## Si(110) surface with each topmost Si atom bonded to one H atom, etch step (*Si)SiCl3 + HCl(g) → *SiH + SiCl4(g) (HCl breaking the last Si-Si back bond; once the site has reacted with 2 HCl), supercell cross-section 1.25 nm²
r2SCAN+rVV10 results
remark: may include the relief of strain in an etched pit
outward surface dipole change per cell from before to after the step, with any gas-phase product removed: 0.34 e Å